PtRhAl4 (P4/mmm, no. 123) (+4.5% uniaxial strain along [100], other dimensions held) was studied in DFT-PBEsol, where its density of states within about 0.2 eV of the Fermi level equals 0.425 states/eV per atom and its uniaxial stress, positive in tension equals 9.774 GPa.
Within DFT-PBEsol, Ru2FeNi (C2/m, no. 12) is found to have a density of states within about 0.2 eV of the Fermi level of 1.177 states/eV per atom, a mean Fermi velocity of 3.450 10⁵ m/s, a spin polarisation near the Fermi level of -4.78 % and a largest spin moment on one atom of 2.034 μB.
Within DFT-PBEsol, a sheet of WTiSe4 is found to have a density of states within about 0.2 eV of the Fermi level of 0.506 states/eV per atom.
Ni3Sn2Bi2 (C2/m) (-1.5% biaxial strain in the (001) plane) was studied in DFT-PBEsol, where its density of states within about 0.2 eV of the Fermi level equals 0.455 states/eV per atom, its energy relative to the unstrained cell equals 3.974 meV/atom and its mean in-plane stress, positive in tension equals -2.260 GPa.
Within rSCAN, SiPt (I-4m2, no. 119) is found to have a density of states within about 0.2 eV of the Fermi level of 0.434 states/eV per atom.
Rh (P6_3/mmc, no. 194) was studied in AM05, where its density of states within about 0.2 eV of the Fermi level equals 1.457 states/eV per atom.
Within PBE+D3(BJ), HfSeTe (P3m1, no. 156) (-3% uniaxial strain along [1-100]) is found to have a density of states within about 0.2 eV of the Fermi level of 0.249 states/eV per atom, a mean Fermi velocity of 4.689 10⁵ m/s, an energy relative to the unstrained cell of 6.099 meV/atom and a uniaxial stress, positive in tension of -2.395 GPa.
Within DFT-r2SCAN, YGaN2 (P4/mmm, no. 123) (remark: doubtful) is found to have a density of states within about 0.2 eV of the Fermi level of 0.095 states/eV per atom.
Within DFT (LDA), CdNiO2 (P3m1, no. 156) (on the lattice of CdZnO2) (remark: doubtful) is found to have a density of states within about 0.2 eV of the Fermi level of 0.578 states/eV per atom and a spin polarisation near the Fermi level of -80.04 %.
AlSb (Pmmn, no. 59) was studied in DFT-PBE, where its density of states within about 0.2 eV of the Fermi level equals 0.495 states/eV per atom and its mean Fermi velocity equals 7.269 10⁵ m/s.
Ti (Im-3m) (at 20 GPa) was studied in WC, where its density of states within about 0.2 eV of the Fermi level equals 1.839 states/eV per atom and its mean Fermi velocity equals 3.535 10⁵ m/s.
Within DFT-PBEsol, ZrNbCN (P4/mmm, no. 123) (-1.5% uniaxial strain along [001]) is found to have a density of states within about 0.2 eV of the Fermi level of 0.355 states/eV per atom, a mean Fermi velocity of 7.926 10⁵ m/s, an energy relative to the unstrained cell of 5.903 meV/atom and a uniaxial stress, positive in tension of -10.87 GPa.
Within DFT-r2SCAN, InGa2Bi3 (P3m1, no. 156) (-1.6% biaxial strain in the (0001) plane) is found to have a density of states within about 0.2 eV of the Fermi level of 0.093 states/eV per atom.
Within r²SCAN+rVV10, VPtSe4 (P-3m1, no. 164) is found to have a density of states within about 0.2 eV of the Fermi level of 0.433 states/eV per atom, a spin polarisation near the Fermi level of 73.79 % and a largest spin moment on one atom of 1.621 μB.
ZrTiSi4 (Amm2) (-2.4% biaxial strain in the (100) plane) was studied in DFT (LDA), where its density of states within about 0.2 eV of the Fermi level equals 0.230 states/eV per atom, its energy relative to the unstrained cell equals 15.56 meV/atom and its mean in-plane stress, positive in tension equals -7.135 GPa.
Within DFT-r2SCAN, Zr2CN (R-3m) (on the lattice of Ti2CN) is found to have a density of states within about 0.2 eV of the Fermi level of 0.198 states/eV per atom and a mean Fermi velocity of 9.780 10⁵ m/s.
ordered GaP0.5Sb0.5 (R3m, no. 160) (on the lattice of In2PSb) was studied in DFT-PBEsol, where its density of states within about 0.2 eV of the Fermi level equals 0.097 states/eV per atom.
Fe2CoAl (P4/mmm, no. 123) was studied in PW91, where its density of states within about 0.2 eV of the Fermi level equals 0.921 states/eV per atom, its mean Fermi velocity equals 2.478 10⁵ m/s, its spin polarisation near the Fermi level equals -59.71 % and its largest spin moment on one atom equals 1.972 μB.
ZrTi2PtSi4 (Pm, no. 6) was studied in WC, where its density of states within about 0.2 eV of the Fermi level equals 0.577 states/eV per atom.
Hg2Sb2Te5 (P-3m1, no. 164) (+2% biaxial strain in the (0001) plane, other dimensions held) was studied in DFT (LDA) (remark: doubtful), where its density of states within about 0.2 eV of the Fermi level equals 0.248 states/eV per atom.
Ru3Ir2Co (C2/m, no. 12) (-0.5% biaxial strain in the (100) plane) was studied in DFT (LDA), where its density of states within about 0.2 eV of the Fermi level equals 1.028 states/eV per atom and its largest spin moment on one atom equals 0.003 μB.
AgCuSn (I4/mmm) (+2% uniaxial strain along [110], other dimensions held) was studied in DFT-r2SCAN, where its density of states within about 0.2 eV of the Fermi level equals 0.313 states/eV per atom, its energy relative to the unstrained cell equals 2.496 meV/atom and its uniaxial stress, positive in tension equals 1.880 GPa.
HfSiC2 (Pmm2, no. 25) was studied in rev-vdW-DF2, where its density of states within about 0.2 eV of the Fermi level equals 0.362 states/eV per atom and its mean Fermi velocity equals 5.960 10⁵ m/s.
Within DFT (LDA), hcp Zn (P6_3/mmc, no. 194) (+2% uniaxial strain along [0001]) is found to have a density of states within about 0.2 eV of the Fermi level of 0.193 states/eV per atom.